Computed values

cuprite-type Ag2O, (111) face, film thickness 10.9 Å
functional: LAK
electron affinity: 4.50 eV

MnFeNi (Pmmm), (110) surface, 4.0 Å film
functional: r2SCAN
near-Fermi-level density of states (DOS, window half-width ≈ 0.2 eV): 0.779 states/eV per atom
spin polarization around the Fermi energy: -60.07 %
largest atomic spin magnetic moment: 3.619 Bohr magnetons

VGaC2 (P63mc, hexagonal), (10-10) face, film thickness 11.4 Å
functional: PBE
average nearest-neighbor distance: 1.902 Å
extent of the slab's atomic coordinates along the surface normal: 10.51 Å
minimum interatomic distance: 1.721 Å

WSiC2 (P-4m2)
functional: PBEsol
average volume per atom: 11.7 A^3/atom

Ti4Si3Ge (Cmmm, orthorhombic)
functional: PET-OMAD-S (machine-learned potential)
formation energy per atom: -0.60 eV/atom

TaWS2Se2 (P3m1), Sc substituting for Ta, 1 in 4
functional: PBE+D3(BJ)
near-Fermi-level density of states (DOS, window half-width ≈ 0.4 eV): 0.271 states/eV per atom

rhombohedral Bi2Se3, nanosheet, 3L
functional: PBEsol+D3(BJ)
electron affinity: 5.14 eV

PdSi (P4/nmm, tetragonal), (100) face, film thickness 13.6 Å
functional: SevenNet-0 (machine-learned potential)
specific surface energy: 0.78 J/m²

SnSi2Ge3 (I-4m2, tetragonal), (100) face, 4.0 Å film with H-terminated surfaces
functional: PBE0@PBE
theoretical electronic band gap: 2.86 eV

InAl3P4 (P-43m, cubic), neutral indium antisite on the aluminum site, 32-atom supercell, referenced to the pure elements
functional: PBE
remark: doubtful: it includes the strain energy of another functional's geometry
E_f: 0.97 eV

Sn2SeTe (R-3m)
functional: SevenNet-0 (machine-learned potential)
formation energy per atom: -0.38 eV/atom

ZnSe, (110) face, film thickness 6.0 Å
functional: PBE
remark: doubtful: it includes the strain energy of another functional's geometry
specific surface energy: 0.42 J/m²
experimental value: surface energy = 0.6 J/m² ((110) face, fracture energy, fracture experiments)